First-principles data

compound & space group & case & method & remark & result \\
\hline
Gd2AsO2 & I4/mmm & - & r2SCAN & - & bulk modulus 79 GPa \\
AlB4N5 & Imm2 & - & PBEsol & - & lowest optical-branch frequency at the BZ center (negative for an imaginary mode) 292.5 cm-1; one-third of the trace of the high-frequency dielectric tensor 4.759; orientation-averaged phonon thermal conductivity at room temperature 198.9 W m-1 K-1; lattice thermal conductivity (κ_xx + κ_yy + κ_zz)/3 at room temperature with one isotope per element 226.0 W m-1 K-1; n_avg (long-wavelength limit, mean over directions) 2.182 \\
InAl3P3As & Amm2 & P = 1 GPa & r2SCAN & - & calculated energy gap 1.21 eV \\
Co4Ni4AsP3 & I4mm & - & r2SCAN+rVV10 & - & excess enthalpy over a mechanical mixture of P4/nmm CoNiP and P4/nmm CoNiAs 8.414 meV atom⁻¹ \\
ordered Ti0.5Hf0.5S2 & P-6m2 & - & HSE06+D3(BJ) & - & volume 19.8 A^3/atom \\
orthorhombic RuB2 & - & +1% (100) biaxial strain, out-of-plane dimension fixed & r2SCAN & - & average nearest-neighbor distance ⟨d_NN⟩ 1.942 Å; min. B–1NN distance 1.828 Å; distance from B to its farthest first-shell neighbor 1.895 Å \\
Ag2ZnPbTe4 & I-4 & - & PBEsol & - & formation energy from the elements -0.11 eV/atom \\
VWRhPd & Pmmm & - & MACE-MPA-0 (machine-learned potential) & - & G_VRH 105.4 GPa; polycrystalline Young's modulus (Hill) 274.8 GPa; Voigt-Reuss-Hill Poisson ratio ν_VRH 0.304; longitudinal acoustic velocity (polycrystalline average) 5.428 km s⁻¹; transverse elastic wave velocity in the polycrystal 2.882 km s⁻¹; Debye temperature from elastic constants 393.0 K \\
K2MgZnAu2Se4 & C222 & - & r2SCAN & - & calculated density 5.389 g/cc; average nearest-neighbor distance ⟨d_NN⟩ 2.674 Å; unit-cell parameter a 6.272 Å; cell parameter along the b axis 13.79 Å; lattice parameter c 6.253 Å; average distance between Mg and its 4 nearest neighbours 2.601 Å \\
Ni5AuSn6 & R-3 & P = 12 GPa & HSE06 & - & calculated energy gap 0.00 eV \\
ordered GaP0.8As0.2 & I-4m2 & - & LDA & - & effective mass of electrons 0.09 m_0 \\
Ru8Ga & I4/mmm & with the lattice vectors of Cu8Ga & r2SCAN & - & average nearest-neighbor distance ⟨d_NN⟩ 2.511 Å; mean Ru-site bond distance (CN = 12) 2.550 Å \\
Li3LaAs2 & P-3m1 & - & PBEsol & - & formation energy from the elements -1.03 eV/atom \\
AuGaTe2 & P1 & - & r2SCAN & doubtful: it relaxed to a cell whose proportions differ from the given one's by over 8% & static ε_r 12.4 \\
ScPtBi & F-43m & - & revM06 & - & calculated lowest direct bandgap 0.369 eV \\
NaScBi2O6 & R3 & - & r2SCAN & without LO-TO splitting & ω_max(Γ) 565 cm-1 \\